DFT results

With r2SCAN, we obtain for Nb$_{3}$V$_{2}$Rh (space group Cmmm, orthorhombic) a states at the Fermi level of 0.63 per eV per atom. With r2SCAN, we obtain for Ba$_{2}$Mg$_{6}$PdZn (space group Fm$\bar{3}$m, cubic) an electrons per atom (filled shells, Ba 5p) of 6.0, a band centre from the Fermi level (filled shells, Ba 5p) of -14.18 eV, an electrons per atom (filled shells, Pd 4d) of 9.8, a band centre from the Fermi level (filled shells, Pd 4d) of -3.46 eV, an electrons per atom (filled shells, Zn 3d) of 10 and a band centre from the Fermi level (filled shells, Zn 3d) of -7.50 eV. With r2SCAN, we obtain for MgFePd$_{2}$ (space group P4/mmm, tetragonal) a plasma frequency of 4.25 eV, a rms Fermi velocity of 4.47 ×10⁵ m/s, a resistivity times mean free path of 13.9 ×10⁻¹⁶ Ω m², a lowest plasma frequency of 4.06 eV, a highest plasma frequency of 4.60 eV and a resistivity times mean free path along best axis of 12.0 ×10⁻¹⁶ Ω m². Calculations on Bi$_{2}$AlTe$_{2}$BrCl$_{4}$ (space group C2/c, monoclinic) with r2SCAN shifted to the HSE06 gap + spin-orbit coupling yield a refractive index at long wavelengths of 2.81, an electronic permittivity of 7.87, a refractive index at 589 nm of 3.20, a birefringence at long wavelengths of 0.608, a birefringence at 589 nm of 0.766 and an onset of direct absorption at 1 per μm of 1.16 eV.